compound	space group	case	theory	density of states within about 0.2 eV of the Fermi level [states/eV per atom]
IrSn₄	-	(100)-cut slab, about 13 Å thick, with Ge for the outermost Sn	DFT-HSE06	0.340
B₄HfNb₂	Immm, no. 71	(010) slab, 8.3 Å film	HSEsol	0.416